With HSEsol, we obtain for TlBaBiF6 (space group P-6, #174) a calculated band gap of 4.86 eV. Calculations on lanthanum vanadium trioxide (space group C2/c, #15) with r²SCAN+U+rVV10 yield a calculated band gap of 1.33 eV. Measurements on LaVO3 (perovskite, Pnma) find an optical gap of 1.0 eV (approximate value).